vdW-DF-C09 run on Pb₄SSeTe₂ (space group Pmm2) finished: formation energy per atom = -0.52 eV/atom
r²SCAN run on PbB2S4 (space group I422) finished: formation energy per atom = -0.57 eV/atom